Q: What does LAK on r²SCAN geometries give for an O atom (bonded to 1 Ga and 2 Zn; to 1 In, 1 Ga and 2 Zn without the defect; 3.35 Å from the defect) at interstitial H (charge -1; as a hydroxyl; nearest metals Zn at 2.4 Å, In at 2.7 Å, In at 2.8 Å, Zn at 2.9 Å and In at 2.9 Å) in low-density amorphous InGaZnO4 (4.75 g/cm³) (remark: such values missed their lab check; a learned potential made the glass; metals trap two of the electrons, and in HSE06 such forms are almost never as stable as charge +1; includes a lasting rearrangement of the glass; the sign means little, as η is near 1)?
A: The NQCC C_Q for ¹⁷O is -3.88 MHz.